DFT results

Crystal	Space group	Case	Theory	Remark	Result
Gd,Nb-codoped polar orthorhombic ZrO2 (Pca2₁) with 12.5% Gd and 12.5% Nb on the cation sites	-	stress-free, one quasi-random Zr24Gd4Nb4O64 cell	r²SCAN+rVV10	not checked against measurements	a lattice parameter 5.294 Å; unit-cell parameter b 5.088 Å; unit-cell edge c 5.113 Å
NH3 adlayer on the Hf/N-terminated HfN(100) surface	-	1.03 nm² cell	rev-vdW-DF2	the program warned about an electronic state	work function at a coverage of 6.8 per nm² 2.60 eV; layer-averaged Bader charge of the adsorbates at a surface density of 6.8 nm⁻² -0.18 e; work function at a coverage of 7.8 per nm² 2.53 eV; layer-averaged Bader charge of the adsorbates at a surface density of 7.8 nm⁻² -0.18 e; work function at a coverage of 8.8 per nm² 2.58 eV; layer-averaged Bader charge of the adsorbates at a surface density of 8.8 nm⁻² -0.17 e
cubic TaC	Fm-3m	vacancy-mediated W diffusion, on Ta's site, paired with a vacancy of Ta	PBEsol on r²SCAN geometries	not checked against measurements; activation energies built on it missed their lab check	barrier to long-range 3D migration 5.32 eV; highest transition-state energy among the impurity hops, referenced to the ground-state impurity–vacancy complex 5.05 eV
hexagonal Ru	P63/mmc	solute element Al at the (0001)-oriented free surface, unreconstructed, with the B step (close-packed, with a triangular microfacet), on the vicinal (01-19) surface with terraces 10.5 Å wide on average, between A and B steps in turn, one Al per 8.1 Å of step, relative to Al in place of a top-layer Ru atom in the terrace's middle	PBEsol	not checked against measurements	site energy for substitution of a step-edge Ru atom -0.11 eV; relative energy of the solute on a first-layer Ru lattice site at the base of the step 0.74 eV; site energy of the solute adsorbed at the step, with a bulk reservoir for the extra ruthenium atom 0.38 eV; site energy of the solute adsorbed on the terrace, with a bulk reservoir for the extra ruthenium atom 1.22 eV